Calculated properties

An atomic C adsorbate on the (111)-oriented surface of rhodium (Rh) (space group Fm-3m) (C in a mid-terrace fcc site on unreconstructed vicinal (332), coordinated to 3 terrace Rh, close-packed B-type steps (triangular microfacet), terrace width 12.3 Å, one C per 8.0 Å of step) was studied in PBEsol (remark: not checked against measurements; on a coarse k-mesh; may be a saddle), where its energy above its best site in the terrace's middle equals 0.27 eV.